crystal; symmetry; system; functional; average nearest-neighbor distance [angstrom]; slab thickness between the outermost nuclei [angstrom]; shortest interatomic contact [angstrom]
monoclinic HfZrO4 (hafnium zirconate); P2_1/c; (001) slab, slab thickness = 5.4 Å; GGA-PBE; 1.972; 4.287; 1.951
WSiC2; P63mc; (11-20) surface, 7.7 Å film; GGA-PBEsol; 1.889; 6.517; 1.791
monoclinic HfTiO4 (hafnium titanate); C2/m; (100) slab, slab thickness = 15.4 Å; GGA-PBE; 1.955; 13.70; 1.884
tetragonal HfCoNiSi2; I-4m2; (100) slab, slab thickness = 7.4 Å; GGA-PBEsol; 2.297; 5.939; 2.181